With r2SCAN meta-GGA, we obtain for TaIr2Cu (Immm) a density of states N(E) averaged over approximately EF ± 0.4 eV of 0.509 states/eV per atom. With HSE06 hybrid DFT, we obtain for monoclinic V4Nb2N3 (C2, #5) a density of states N(E) averaged over approximately EF ± 0.4 eV of 0.382 states/eV per atom, a Hill shear modulus of 140.2 GPa, a VRH Young's modulus of 362.8 GPa, a maximum phonon frequency at Γ (simulation cell) of 738.3 1/cm, a mixing enthalpy with respect to P-31m Nb2N and P-31m V2N of 70.97 meV/atom and a Hill-averaged Poisson ratio of 0.294.